Simulation summary

## Ge$_3$Si$_2$C in Cm, No. 8
GFN1-xTB (tight binding) results
volume: 18.8 Å³ per atom

## W$_2$CoPd$_4$Cu in P4/mmm, No. 123
DFT (r2SCAN) results
net moment: 0.47 μB per atom

## WTa$_6$ in I4/mmm, No. 139
PET-OMat-S (machine-learned potential) results
energy of formation: -0.02 eV per atom

## Fe$_2$CoPt$_2$Ni$_3$ in Pmmm, No. 47, under 16 GPa pressure
DFT (r2SCAN) results
lattice constant a: 3.561 Å
lattice constant b: 3.627 Å
lattice constant c: 7.145 Å
density: 13.26 g/cm³
mean distance to the nearest neighbour: 2.519 Å
shortest distance from Co to its first shell of neighbours: 2.516 Å